{"compound": "tetragonal Zr₂Ir₃PtSi₄", "space_group": "P4̄m2, no. 115", "method": "r2SCAN meta-GGA", "zirconium 4d density of states at the Fermi energy per eV per zirconium atom": 0.56, "iridium 5d density of states at the Fermi energy per eV per iridium atom": 0.22, "platinum 5d density of states at the Fermi energy per eV per platinum atom": 0.090, "silicon 3p density of states at the Fermi energy per eV per silicon atom": 0.15}